DFT results

Calculations on a NiNbAs(001) slab (space group Pnma, orthorhombic) (3.6 Å thick film) with HSE06 yield a density of states within about 0.2 eV of the Fermi energy of 0.781 states/eV per atom.
With HSE06, we obtain for an AlAu₆Y(010) slab (space group C2/m, monoclinic) (6.5 Å thick film) a density of states within about 0.2 eV of the Fermi energy of 0.305 states/eV per atom.
With r2SCAN, we obtain for a RuTa₅(100) slab (space group C2/m, monoclinic) (19.4 Å thick film) a density of states within about 0.2 eV of the Fermi energy of 0.805 states/eV per atom.
Calculations on a Ti₂C(100) slab (space group Pnma, orthorhombic) (5.0 Å thick film) with PBEsol yield a density of states within about 0.2 eV of the Fermi energy of 0.904 states/eV per atom.
With PBEsol, we obtain for the (100) surface of HfCuGe2 (space group P4/nmm) (9.4 Å film) a density of states within about 0.2 eV of the Fermi energy of 0.536 states/eV per atom.
Calculations on a SnAuYCa(110) slab (space group F-43m, cubic) (10.3 Å thick film) with r2SCAN (remark: doubtful) yield a density of states within about 0.2 eV of the Fermi energy of 0.251 states/eV per atom.
Calculations on an In₃HfSc₂(101) slab (space group P4/mmm, tetragonal) (6.1 Å thick film) with PBEsol yield a density of states within about 0.2 eV of the Fermi energy of 0.943 states/eV per atom.
Calculations on the (110) surface of LaSb (space group P4/mmm) (17.5 Å film) with HSE06 (remark: doubtful) yield a density of states within about 0.2 eV of the Fermi energy of 0.297 states/eV per atom.
With WC, we obtain for the (11-20) surface of Ca2NiCu (space group R3m) (4.0 Å film) a density of states within about 0.2 eV of the Fermi energy of 0.704 states/eV per atom.
With PBEsol, we obtain for a LaMg₄Ba₃(110) slab (space group P4/mmm, tetragonal) (5.9 Å thick film) (remark: doubtful: this method may have relaxed the cell to another structure than the given one) a density of states within about 0.2 eV of the Fermi energy of 1.470 states/eV per atom.
With HSE06, we obtain for a TcCs₂Br₆(110) slab (space group Fm-3m, cubic) (7.4 Å thick film) (remark: doubtful: the average over energy may be far from the value at the Fermi level itself, and can even change the other way) a density of states within about 0.2 eV of the Fermi energy of 0.508 states/eV per atom.
Calculations on the (110) surface of TiNb2Mo (space group Fm-3m) (11.3 Å film) with PBEsol (remark: doubtful) yield a density of states within about 0.2 eV of the Fermi energy of 1.451 states/eV per atom.
With PBEsol, we obtain for a (10-10)-oriented slab of Ni₂ZrSi (film thickness ~10 Å, plane indexed on the ordered lattice, Ru replacing the outermost Ni atoms) a density of states within about 0.2 eV of the Fermi energy of 0.575 states/eV per atom.
Calculations on the (100) surface of Ta4In (space group C2/m) (6.8 Å film) with r2SCAN (remark: doubtful: the cells may differ in a second way, such as a distortion that only some of them made, so their differences needn't come from the stated change) yield a density of states within about 0.2 eV of the Fermi energy of 1.352 states/eV per atom.
Calculations on a Ta₄HfSi₃(101) slab (space group I4/mcm, tetragonal) (11.3 Å thick film) with HISS yield a density of states within about 0.2 eV of the Fermi energy of 0.394 states/eV per atom.
Calculations on a TeSe(010) slab (space group P2₁2₁2₁, orthorhombic) (9.9 Å thick film) with LDA yield a density of states within about 0.2 eV of the Fermi energy of 0.304 states/eV per atom.